First-principles data

Calculations on the MoB/BeTe(001) contact with r2SCAN with HSE06 band edges (remark: this method failed its lab check) yield a Schottky barrier height for electrons of 2.27 eV and a Schottky barrier height for holes of 0.14 eV.
Calculations on Y2C3(110) on a PbBi2S4(001) substrate with r2SCAN+rVV10 (remark: this method failed a lab check: work of separation) yield a work of interfacial separation of 2.05 J m⁻².
With r2SCAN+rVV10, we obtain for NbPd3(001) on a GaAs(110) substrate a d_min (film–substrate) of 2.38 Å and an interface dipole of 0.51 eV.
With r2SCAN+rVV10, we obtain for CuBSe2(101) on a CdP2(100) substrate a work of interfacial separation of 1.01 J m⁻², a d_min (film–substrate) of 2.16 Å and an interface dipole of 0.48 eV.
Calculations on Cu(100) on a ZrMo2(100) substrate with r2SCAN+rVV10 yield a work of interfacial separation of 3.50 J m⁻², a d_min (film–substrate) of 2.49 Å and a contact potential difference (CPD) of 0.63 eV.
Calculations on the SnSe/PtSe2 vdW heterojunction with r2SCAN+rVV10 with HSE06 band edges (remark: this method failed a lab check: barrier for holes) yield a hole barrier from PtSe2 into SnSe of -0.873 eV.
With r2SCAN+rVV10, we obtain for a film of Mo(110) on In2O3(0001) (corundum type) a vertical distance across the interface of 1.96 Å.
Calculations on Sn(100) on a cubic GaN(110) substrate with r2SCAN+rVV10 (remark: this method failed a lab check: work of separation) yield a work of interfacial separation of 1.16 J m⁻².
Calculations on the Al0.4375In0.5625As/Ga0.1875In0.8125P heterojunction, coherently strained to (001)-oriented InP with HSE06+SOC yield an electron barrier from Al0.4375In0.5625As into Ga0.1875In0.8125P of -0.078 eV, a hole barrier from Al0.4375In0.5625As into Ga0.1875In0.8125P of 0.153 eV, a theoretical Eg(In0.5625Al0.4375As) of 1.293 eV and a theoretical Eg(In0.8125Ga0.1875P) of 1.368 eV.
Calculations on the ZrSe2/WSTe vdW heterojunction with HSE06 with r2SCAN's spin-orbit shift (remark: unreliable, as it has next to no gap) yield a theoretical Eg(WSTe) of 1.649 eV and a theoretical Eg(ZrSe2) of 1.075 eV.
With r2SCAN, we obtain for the Pt3Pb/GaN(10-10) contact an interfacial energy σ of 0.88 J m⁻².
Calculations on Li3Sb(110)/SrTiO3(110) with r2SCAN+rVV10 with HSE06 band edges yield a hole barrier from Li3Sb into SrTiO3 of 3.30 eV and an electron barrier from SrTiO3 into Li3Sb of 0.99 eV.